W in Pm$\bar{3}$n, Ta impurity
functional: r²SCAN
remark: this method missed its lab check on differences between solutes
equilibrium activation energy of diffusion by vacancies, from its most stable site: 6.91 eV